With HSE06 ΔSCF on r2SCAN geometries, we obtain for Pt_i in wurtzite GaN in P6_3mc (charge 0, atom: N with 4 Ga at 1.86 to 1.97 Å, 3.2 Å from the defect) (remark: such values missed their lab check) a N 1s binding energy shift with respect to the pristine bulk of 0.21 eV. Calculations on Li4Ba3Sb4 in Immm (r2SCAN structure, axes a < b < c) with r2SCAN (remark: without dispersion, so weakly bound layers or chains may lie too far apart; its Fermi surface is small, so slight doping could change this greatly; it has a gap, or nearly one, in some functional, so may be no metal) yield a ρ₀λ product along a (constant mean free path approximation) of 497 ×10⁻¹⁶ Ω m², a resistivity–mean free path product for transport along b, constant-λ approximation of 232 ×10⁻¹⁶ Ω m², a product of bulk resistivity and electron mean free path for current along c, with constant mean free path of 5370 ×10⁻¹⁶ Ω m² and a ratio λ/⟨σ⟩ of mean free path to direction-averaged conductivity (constant λ) of 461 ×10⁻¹⁶ Ω m². Calculations on an ordered monolayer of the silanetriol C18H40O3Si (O-H* + R-Si(OH)3 → O-Si(OH)2R* + H2O, R = octadecyl) on 4H-SiC(0001), with one OH on each top Si atom (4.88 molecules per square nanometre, with 2 in the computational cell) with rev-vdW-DF2 (remark: this kind of calculation missed its lab check; on the hexagonally stacked one of this polytype's two terraces; the silanes aren't cross-linked) yield a monolayer height, measured from the uncoated surface's highest atom to the molecules' highest atom with H omitted of 22.3 Å. With HSE06 ΔSCF, we obtain for a Si atom (bonded to 3 N at 1.87 to 1.97 Å; 0.0 Å from the defect's centre; 2.3 Å into the amorphous Si3N4 from the interface) at a Si dangling bond (backed by three N) (charge -1; 2.3 Å into the amorphous Si3N4 from the interface) in a stack of model 2 of the SiO2/Si3N4 interface (remark: atoms' shifts narrowly missed their lab check; one small model of the interface; the frozen core made Si's shifts 12% too large in test molecules) a XPS binding-energy shift of Si 2p from the same atom's defect-free value of -2.21 eV.